First-principles data

formula, symmetry, method, remark, ΔHf [eV per atom]
Ga5NP2As2, R3m, GGA-PBEsol, -, -0.22
ReW3, Immm, SCAN, doubtful: it includes the strain energy of another functional's geometry, 0.02
ZrMoS4, Cmmm, PET-OMAD-S (machine-learned potential), -, -0.94
ordered MgSi0.25Ge0.75, Amm2, GGA-PBE, -, 0.01
CdFeTe2, P-4m2, GGA-PBE, -, -0.10
In2Sc4YN7, Cm, rSCAN, doubtful: it includes the strain energy of another functional's geometry, -1.50
HfCrN2, P4/mmm, MS2, doubtful: it includes the strain energy of another functional's geometry, -1.22
CdSnS2, P4mm, optB88-vdW, -, -0.48
GaAl2B3N6, P3m1, r²SCAN, -, -0.92
GaSc4YN6, P4mm, MACE-MPA-0 (machine-learned potential), -, -1.52
Ni2PdCo, R3m, PET-OMat-S (machine-learned potential), -, 0.07
Zr5C2N3, R-3m, GGA-PBE, -, -1.47